First-principles data

Calculations on a Si atom (in C6H15O3Si; bonded to 3 O, and to O of the surface) of reacted Si(OEt)4 (split into C6H15O3Si (on O and Zn) and C2H5O (on Zn)) on bare amorphous InGaZnO₄ substrate (coverage = 0.86/nm2) with HSE06 ΔSCF on r²SCAN+rVV10 geometries (remark: its lab check passed, but had no case like this; one small patch, and a learned potential made the glass; other products may be lower) yield a core-level Si 2p3/2 binding energy (from the vacuum level of the adsorbate-free surface, calibrated to one measured line) of 108.34 eV.

Calculations on the etch step (*O)3SiF + CHF3(g) → (*O)2SiF2 + *OCHF2 (CHF3 breaking the Si-O back bond) on amorphous SiO₂ with a surface OH density of 4.1 nm⁻² (Si site with initial bond lengths Si-F 1.58 Å and Si-O 1.60, 1.61, 1.63 Å, breaking the 1.63 Å bond, 1.45 nm² cell) with RPBE//r²SCAN+rVV10 (remark: r2SCAN+rVV10 missed its lab check on barriers; one patch of a glass that a learned potential made; one site of one small amorphous model; the reference surface relaxed to a lower form; the saddle may be that of another motion; the surface is metastable, as it has a lower form) yield an activation barrier (from the adsorbed state) of 2.33 eV, a transition-state energy (relative to the separated reactants) of 2.65 eV, a reverse barrier of 3.51 eV and an overall barrier (largest rise from any state to a later one) of 2.65 eV.

Calculations on a Si dangling bond back-bonded to three Si atoms near the SiO₂/Si(001) interface (model 3) (0.8 Å into the Si from interface 2, total charge +1, reaction: Si-H + H in a bond of the channel → bare Si + H2) with hybrid DFT (HSE06) (remark: one path at one site in one model; the H2 is bound to the site; this method missed its lab check) yield an energy of the transition state relative to the neutral dangling bond alone, H2 in the gas and a hole at the valence edge of Si of 0.50 eV and an energy of the final state relative to the neutral dangling bond alone, H2 in the gas and a hole at the valence edge of Si of 0.13 eV.

Calculations on a Zn atom (bonded to 4 O at 1.93 to 2.05 Å) in non-crystalline Ga-Zn oxide of metal composition Ga:Zn = 2:1 (pristine structure from quench run 1) with r²SCAN with semicore states (remark: such values missed their lab check; a learned potential made the glass) yield a quadrupole coupling C_Q of ⁶⁷Zn of -26.8 MHz.

With DFT (r2SCAN), we obtain for the Pb_Hf defect in monoclinic HfO₂ (spin magnetic moments of 1 and 0 μB in charge states -1 and -2, respectively) (remark: one charge is never the lowest (negative U); the host also self-traps holes; such barriers missed their lab check, and real ones can be far lower) a classical capture barrier from the configuration-coordinate curves (hole capture at charge -2) of 0.72 eV and a Marcus capture barrier (hole capture at charge -2) of 0.55 eV.

Calculations on the formation of RhCl₂* and CH₃CH(CH₂)CH₃* from Rh(CH₃CH(CH₂)CH₃)Cl₂* on RhAl(110) terminated by both Al and Rh atoms with r²SCAN+rVV10//rev-vdW-DF2 (remark: this method puts whole depositions too far uphill) yield a reaction energy (each species adsorbed separately) of -0.17 eV.

With ωB97M-V//r²SCAN+rVV10, we obtain for an inhibitor layer of methoxytrimethylsilane (bound by SiMe3(OMe) + H* → SiC3H9* + CH4O) on amorphous Al₂O₃ with 7.2 OH/nm² (1.11 nm² supercell) (remark: r2SCAN+rVV10 missed its lab check on layers' densities and losses; one patch of a glass that a learned potential made; sensitive to the site; the slab has a lower form; this layer may not form) a saturation coverage (until sites run out or further molecules gain over 0.5 eV less than the first) of 2.7 molecules per nm².

With r²SCAN+rVV10//rev-vdW-DF2, we obtain for the reaction C2H4* + O* → CH2CH* + OH* on Ru(0001) (remark: the same calculation in rev-vdW-DF2 missed its lab check) an activation barrier from the separately adsorbed reactants of 1.53 eV.